In on Ir's site in IrO2 in P42/mnm (rich limits set by the pure elements or spontaneous vacancies, ignoring other compounds) was studied in PBEsol on r2SCAN geometries (remark: not checked against measurements), where its solution energy (Ir-rich, In from bulk In) equals -1.27 eV and its solution energy (O-rich, In from bulk In) equals -3.93 eV.

single Sr atom on S-deficient freestanding monolayer 1T-ZrS2, one S atom removed from the top surface was studied in rev-vdW-DF2 on r2SCAN+rVV10 geometries (remark: not checked against measurements; assumes that the spin changes freely), where its barrier to pass through the sheet from where it lands (from above) equals 3.21 eV, its barrier to pass through the sheet from where it lands (from below) equals 3.44 eV and its barrier to pass through the sheet from its deepest site equals 3.49 eV.

ZrO2 + 3.12 at.% Sr + 6.25 at.% Nb (cation basis), orthorhombic Pbca, antipolar (cell and ions relaxed to zero stress, single Zr29Nb2SrO64 SQS cell) was studied in LDA (remark: not checked against measurements), where its calculated band gap (counting any defect levels) equals 3.12 eV.

Within r²SCAN, substitutional Hf on the Al site complexed with substitutional Hf on the Al site in corundum (Al2O3) (charge -2, atom: Hf with 6 O at 2.02 to 2.27 Å, part of the defect) is found to have a Bader charge of Hf (ground state) of 1.82 e.

Within PBEsol, Nb_3 supported on non-terminated Ge(100) with a p(2×2) buckled-dimer structure (most stable configuration found, no reaction with the surface) (remark: the same calculation in r2SCAN+rVV10 missed its lab check; may include a change of the surface itself; an atom lies within the surface; rests on an intact structure that is metastable against reacting with the surface; the program warned about an electronic state; the flat form isn't level) is found to have an energy to detach one atom as an isolated adatom of 0.85 eV.

Within r2SCAN on HSE06 geometries, substitutional Al on the Hf site complexed with substitutional S on the O site in monoclinic HfO2 in P2_1/c (charge 0, spin 1/2, on the O site with 3 Hf at a mean 2.08 Å, about C1 symmetry, nucleus: S with 1 Al at 2.25 Å, 1 O at 2.28 Å and 3 Hf at 2.56 to 3.02 Å, part of the defect and with the most spin) (remark: this charge is never the stable one) is found to have a quadrupole coupling eQVzz/h of ³³S of -29.7 MHz and a net spin on the atom (in its Voronoi cell) of 0.464 electrons.

Within PBEsol, the polar o-phase of ZrO2 (Pca2₁) ((101) orientation, -1% biaxial strain, uniform P reversal, polar ↔ spacer layer exchange) (remark: the same calculation in r2SCAN+rVV10 missed its lab check; another path to the same state is lower; real films switch at far lower fields) is found to have an intrinsic coercive field from the path's steepest slope (forward) of 10.6 MV/cm and an intrinsic coercive field from the path's steepest slope (backward) of 10.7 MV/cm.

Substitutional vanadium on the Si site in zinc-blende SiGe (an ordered alloy, charge -1, spin 1, about Td symmetry, nucleus: Si with 4 Ge at 2.39 to 2.41 Å, 3.94 Å from the atom with the most spin, mean of 12 alike) was studied in DD-PBE0 on HSE06 geometries, where its net spin on the atom (in its Voronoi cell) equals 0.002 electrons.

La replacing Si in the TaN(001) / a-SiO2 / TaN(001) stack with 4.0 O atoms per nm² in excess (N = 8.0×10¹³ cm⁻², a-SiO2 site coordinated to 4 O, 9.6 Å from the electrode's outermost plane at interface 1) was studied in HSE06 (remark: one site in one model; the defect moves or rebonds away from this site; a lone defect's would differ; a hybrid's energy for a metal is a doubtful reference; not checked against measurements), where its formation energy at the electrode's Fermi level (against double hcp La and Si) equals -0.55 eV.

An F atom (bonded to Si of the surface; one of 2 alike) of reacted ClF3 (split into ClF (with no bond to the surface) and 2 × F (on Si)) on H–Si(111) (one Si–H bond per top-layer atom) (surface coverage 0.87 nm⁻²) was studied in HSE06 ΔSCF on r2SCAN+rVV10 geometries (remark: not checked against measurements; other products may be lower), where its core-level F 1s binding-energy shift (relative to F bonded to Cl in gaseous ClF3, a mean over 3 such atoms) equals -3.10 eV.

Within PBE0-D3(BJ)/SMD//B3LYP-D4, the aqueous cleavage of the Si-H bond of SiH3-H by NH2O⁻ (3 further explicit waters, etchant at 1 mol/L, associative path) (remark: this method missed its lab check) is found to have a Gibbs energy of the reactant complex relative to the separated reactants (25 °C) of 25.8 kJ/mol, a Gibbs energy of the first transition state relative to the separated reactants (Si-O forms and H transfer, 25 °C) of 39.7 kJ/mol, a Gibbs energy of the intermediate relative to the separated reactants (adduct, 25 °C) of 8.9 kJ/mol, a Gibbs energy of the second transition state relative to the separated reactants (Si-H breaks and H transfer, 25 °C) of 63.9 kJ/mol and a Gibbs energy of the product complex relative to the separated reactants (25 °C) of -53.3 kJ/mol.

Within PBEsol on r2SCAN geometries, interstitial In in amorphous Al2O3 (q = +1, cell-to-cell mean) (remark: not checked against measurements; a learned potential made the glass; a lower path may be missing) is found to have a barrier to migrate 10 Å from its lowest site of 3.39 eV.

Within RPBE//rev-vdW-DF2, Rh(acac)3 adsorbed on Al-precovered Rh(111) (11.4 Al/nm²) (1.57 nm² cell, acac: acetylacetonate) (remark: the same calculation in rev-vdW-DF2 missed its lab check on clean surfaces; the surface itself rearranges; the layer has a lower arrangement that the search missed; the search may have missed a lower arrangement of the layer) is found to have an adsorption energy (negative if bound) of -0.27 eV and a change in adsorption energy from the clean surface (positive if weaker) of -1.82 eV.

Within ωB97M-V/SMD//B3LYP-D4, the third TS of aqueous Si–N bond scission by HF in SiF3-NHSi(NH2)3 (a molecular model of silicon nitride) (3 further explicit waters, etchant at 1 mol/L, associative path; at this point: 2 H transfers) is found to have a Si-N Wiberg bond order (bond to the leaving group) of 0.51, an intrinsic atomic orbital charge on the central Si of 1.96 e and an intrinsic atomic orbital charge on the leaving N of -1.07 e.

Within LAK on r2SCAN geometries, an O atom (bonded to 2 In and 2 Zn; 3.09 Å from the defect) at an O vacancy holding one H (charge -1; as H on metal; the missing O was bonded to 1 In, 1 Ga and 1 Zn; nearest metals Zn at 1.5 Å, In at 2.1 Å, Ga at 2.5 Å, Zn at 3.3 Å and Zn at 3.4 Å) in In-Ga-Zn oxide (amorphous, 5:1:3 metal atomic ratio) (remark: such values missed their lab check; a learned potential made the glass; it may ionize in a larger cell; metals trap two of the electrons, and in HSE06 such forms are almost never as stable as charge +1) is found to have a quadrupole coupling C_Q of ¹⁷O of -0.80 MHz.

an isolated Ti adatom on Cu(110) under 1.5% biaxial compressive strain was studied in PBEsol (remark: the same calculation in r2SCAN+rVV10 missed its lab check on metal adatoms), where its adsorption energy from the free atom (negative if bound) equals -4.612 eV.

Co_4 on TiN(111) terminated by a complete O layer in the sites of the next N layer, with one-third of the O atoms carrying H (most stable configuration found, no reaction with the surface) was studied in RPBE (remark: the same calculation in r2SCAN+rVV10 missed its lab check; rests on an intact structure that is metastable against reacting with the surface; an idealized termination), where its binding energy per atom against isolated adatoms (positive if bound) equals 1.09 eV, its energy to detach one atom as an isolated adatom equals 1.63 eV, its energy per atom relative to the bulk metal equals 2.20 eV, its binding energy per atom against free atoms (positive if bound) equals 2.15 eV and its energy to split into adsorbed clusters of 2 and 2 atoms equals 1.89 eV.

Within RPBE//r2SCAN+rVV10, the ligand transfer O* + CF4 → O-CF3* + F*, which hands F to a top Ti atom (originally bonded to 5 O) on bare anatase TiO2 (101) slab (1.55 nm^2 surface supercell) (remark: not checked against measurements) is found to have an activation barrier (from the adsorbed state) of 2.52 eV, a transition-state energy (relative to the separated reactants) of 2.70 eV, a reverse barrier of 3.10 eV and an overall barrier (largest rise from any state to a later one) of 2.70 eV.

Within r2SCAN ΔSCF, a Zn atom (with a share of the trapped electrons; neighbours O at 1.91, 1.97 and 2.05 Å; nearest metal In at 2.52 Å; 4.36 Å from the defect) at interstitial H (charge -1; as a hydroxyl; nearest metals In at 2.4 Å, In at 2.7 Å, In at 2.7 Å, In at 3.0 Å and Ga at 3.2 Å) in In-Ga-Zn oxide (amorphous, 3:1:1 metal atomic ratio) (remark: not checked against measurements; a learned potential made the glass; the structure isn't a minimum in HSE06; it may ionize in a larger cell; metals trap two of the electrons, and in HSE06 such forms are almost never as stable as charge +1; without the cell's charged background, about 0.2 eV higher per unit of positive charge) is found to have a core-level Zn 2p binding-energy shift (relative to its element's mean in the defect-free film) of -0.34 eV.

Within LAK on r2SCAN geometries, an O atom (bonded to 4 Ga; to 3 Ga without the defect; 3.79 Å from the defect) at interstitial H (charge -1; as a hydroxyl; nearest metals Ga at 2.5 Å, In at 2.7 Å, Ga at 2.7 Å, Ga at 2.9 Å and Ga at 2.9 Å) in amorphous indium-gallium oxide (1:5 In:Ga) (remark: such values missed their lab check; a learned potential made the glass; metals trap two of the electrons, and in HSE06 such forms are almost never as stable as charge +1) is found to have a quadrupole coupling C_Q of ¹⁷O of 3.68 MHz.

Within r²SCAN, an O atom (bonded to 1 In, 1 Ga and 1 Zn; 2.73 Å from the defect) at an O vacancy (charge 0; the missing O was bonded to 3 In and 1 Ga; nearest metals In at 1.9 Å, In at 2.1 Å, In at 2.3 Å, Ga at 2.9 Å and Zn at 3.3 Å) in In-Ga-Zn oxide (amorphous, 3:1:2 metal atomic ratio) (remark: not checked against measurements; a learned potential made the glass; with the core hole its sign may differ) is found to have an initial-state O 1s binding-energy shift (relative to its element's mean in the defect-free film) of -0.02 eV and an initial-state O 1s binding-energy shift (relative to the same atom without the defect) of 0.26 eV.

Within r2SCAN+rVV10, the reaction (O)2SiHCl* + H2O → (O)2SiH(OH)* + HCl (co-reactant's ligand exchange; following O-H* + SiHCl3 → O-SiHCl2* + HCl and then O-H* + O-SiHCl2* → (O)2SiHCl* + HCl; the grafted Si is bonded to two O of the surface) on a-SiO2 (4.1 OH/nm²) (slab area 1.45 nm² per cell) (remark: one patch of a glass that a learned potential made; the saddle may be that of another motion) is found to have a zero-point correction to the activation barrier (from the adsorbed state) of 0.04 eV and a zero-point correction to the transition-state energy (relative to the separated reactants) of 0.13 eV.

the gas-phase protolysis WOClI3 + HI → WOI4 + HCl was studied in transition-state theory with Eckart tunneling on r2SCAN-D4//ωB97X-D3(BJ) (remark: the same calculation in ωB97M-V missed its lab check on rates), where its log10 of the rate constant in cm³ molecule⁻¹ s⁻¹ (100 °C, high-pressure limit) equals -20.0, its log10 of the rate constant in cm³ molecule⁻¹ s⁻¹ (200 °C, high-pressure limit) equals -18.8, its log10 of the rate constant in cm³ molecule⁻¹ s⁻¹ (300 °C, high-pressure limit) equals -18.0 and its log10 of the rate constant in cm³ molecule⁻¹ s⁻¹ (400 °C, high-pressure limit) equals -17.4.

An In atom (neighbours O at 2.07, 2.10, 2.17, 2.17 and 2.41 Å; nearest metal Zn at 3.06 Å; 2.32 Å from the defect) at an O vacancy (charge +2; the missing O was bonded to 2 In and 1 Ga; nearest metals Ga at 2.1 Å, In at 2.3 Å, In at 3.2 Å, In at 3.2 Å and Zn at 4.0 Å) in low-density a-InGaZnO4 model with ρ = 4.75 g·cm⁻³ was studied in r2SCAN ΔSCF (remark: not checked against measurements; a learned potential made the glass; includes a lasting rearrangement of the glass; without the cell's charged background, about 0.2 eV higher per unit of positive charge), where its core-level In 3d binding-energy shift (relative to its element's mean in the defect-free film) equals 0.46 eV.

Within r²SCAN, an O atom (bonded to 2 In and 2 Zn at 1.87 to 2.26 Å) in amorphous indium-zinc oxide (2:1 In:Zn) (pristine, quenched model 6) (remark: such values missed their lab check; a learned potential made the glass) is found to have a quadrupole coupling C_Q of ¹⁷O of -2.40 MHz and a field-gradient asymmetry η of 0.58.

Within r2SCAN+rVV10, polar Pca2₁ Hf0.5Zr0.5O2 containing Y on 12.5% of cation sites together with compensating O-site vacancies on 3.12% of O sites (polar-phase (111) in-plane lattice, ε∥ = -2%, this phase in its lowest-energy epitaxial orientation, single quasirandom Hf14Zr14Y4O62 supercell) is found to have a mean Bader charge of Y of 2.24 e, a mean Bader charge of Hf of 2.72 e, a mean Bader charge of Zr of 2.68 e and a mean Bader charge of O of -1.36 e.

Si on Al's site next to Si on Al's site in wurtzite AlN in P63mc (charge 0, atom: Si with 4 N at 1.71 to 1.80 Å, part of the defect) was studied in r2SCAN ΔSCF (remark: such values missed their lab check; the frozen core may make Si's shifts 10 to 20% too large), where its core-level Si 2p binding-energy shift (relative to Si on Al's site at charge +1) equals -0.89 eV, its initial-state part of the Si 2p shift (relative to Si on Al's site at charge +1) equals -0.88 eV and its final-state (screening) part of the Si 2p shift (relative to Si on Al's site at charge +1) equals -0.01 eV.

A C atom (in C3H9Si; bonded to 3 H and Si; C-Si 1.88 Å) of reacted SiMe3Cl (split into C3H9Si (on N) and Cl (on Si)) on adsorbate-free β-Si3N4(10-10) (surface coverage 0.76 nm⁻²) was studied in r2SCAN on r2SCAN+rVV10 geometries (remark: other products may be lower), where its Bader charge of C (ground state) equals -0.67 e, its Bader charge of C (with the core hole, counting its charge) equals -1.39 e and its adsorbate's gain of Bader electrons with the core hole (which overstates the charge transfer) equals 0.11.

Within HISS, an O dangling bond (backed by one Si) with added H near the interface of amorphous SiO2 on monolayer MoS2 (distance from interface 1 into the amorphous SiO2: 1.1 Å) (remark: one site in one model; includes a wider rearrangement of the stack; the defect moves or rebonds away from this site; a lower structure may be missing; the same calculation in HSE06 missed its lab check) is found to have a binding energy (positive if bound) relative to a free H atom (Fermi level at the VBM of monolayer MoS2) of 5.27 eV.

the elementary step Co(CO)3(NO)* → Co(CO)3* + NO* on CoSi(100) (Co/Si termination) precovered with 3.4 CO per nm² (cell cross-section 1.17 nm^2) was studied in rev-vdW-DF2 (remark: this method missed its lab check on clean surfaces' barriers; the barrier may be too high, as the path starts above the reactants' lowest state), where its energy of the transition state relative to the gas-phase reactant equals -1.49 eV.

Interstitial C at the C core of the Frank partial of vacancy type in hexagonal SiC in P6_3mc (4H polytype, b = 1/4[0001], u = ⟨11-20⟩, stacking-fault plane (0001), lowest-energy core model found, linear defect density 1 per 12.3 Å) was studied in r²SCAN (remark: not checked against measurements), where its transition level above the bulk valence band (+1/0, at the core) equals 0.91 eV, its transition level above the bulk valence band (+2/+1, in the bulk) equals 0.63 eV, its transition level above the bulk valence band (+1/0, in the bulk) equals 1.13 eV, its transition level above the bulk valence band (0/-1, in the bulk) equals 2.22 eV and its transition level above the bulk valence band (-1/-2, in the bulk) equals 2.32 eV.

Within rev-vdW-DF2, H elimination from AlH3(N(CH3)3)* on Mo(110) precovered by 8.0 Cl/nm², yielding AlH2(N(CH3)3)* + H* (cell cross-section 1.12 nm^2) (remark: this method missed its lab check on clean surfaces' barriers; the barrier may be too high, as the path starts above the reactants' lowest state; the saddle has no imaginary mode on a rigid slab; the layer rearranges into a higher form than its reference, and a lower one may exist) is found to have an energy of the transition state relative to the gas-phase reactant of -1.32 eV and an energy of the transition state less that on the clean surface, both relative to the gas of 2.13 eV.